compound  system  method  remark  result
SiH3(NiPr2) adsorbate on a bare m-HfO2(-111) slab  molecular adsorption, coverage 0.76 nm⁻²  r2SCAN+rVV10  at best metastable, as a reacted form is lower in r2SCAN+rVV10  d_min(N_ads-Hf_surf) 2.49 Å; d_min(H_ads-Hf_surf) 2.17 Å; d_min(Si_ads-O_surf) 1.78 Å; largest change in silicon-nitrogen bond length on adsorption 0.149 Å; largest change in silicon-hydrogen bond length on adsorption 0.105 Å; largest change in carbon-nitrogen bond length on adsorption 0.039 Å
CH3NH on the Hf/N-terminated (100) surface of HfN  -  rev-vdW-DF2  the program warned about an electronic state  d_min(N–Hf), adsorbate N to surface Hf 2.37 Å; longest C-H bond length in the adsorbate 1.11 Å; d(C–N) in the adsorbate 1.47 Å; d(N–H) in the adsorbate 1.03 Å